Simulation summary

compound & system & method & ¹⁴N NQCC [MHz] & local spin population from Voronoi analysis [electrons] \\
\hline
β-Si$_3$N$_4$ & iridium in an interstitial position, charge 0, spin 1/2, about C1 symmetry, nucleus: N with 3 Si at 1.75 Å, 2.76 Å from the atom with the most spin & r²SCAN on HSE06 geometries & -1.73 & 0.042 \\